First-principles data

Q: What does r²SCAN give for CoSnS [No. 14] (at a temperature of 300 K)?
A: The lattice thermal conductivity along the a axis is 13 W/mK, the b-axis lattice thermal conductivity is 12 W/mK and the lattice thermal conductivity along the c axis is 13 W/mK.

Q: What does r2SCAN and r2SCAN+rVV10 give for Mg₃BiSb [No. 2]?
A: The ε(0) is 14.0.

Task: estimate the r²SCAN result for LiGdP₄O₁₂ [No. 15] (at a temperature of 600 K).
Answer: κL ∥ a (within one 100 nm grain) 1.6 W/mK, intragranular κ_lat along the b axis (grain size 100 nm) 1.6 W/mK and κL along c in a single 100 nm grain 1.3 W/mK

Task: estimate the r²SCAN result for BaNd2O4 [Pnma].
Answer: average phonon frequency of the Ba atoms 102 cm⁻¹, average phonon frequency of the Nd atoms 140 cm⁻¹ and average phonon frequency of the O atoms 333 cm⁻¹